At the hybrid DFT (HSE06) level, Co_i in HfO2 glass (remark: this method missed its lab check; a learned potential made the glass; only 2 of 5 sites gave a value) shows a σ of the vertical level E − EV over sites, q = +4 → +3 of 1.86 eV.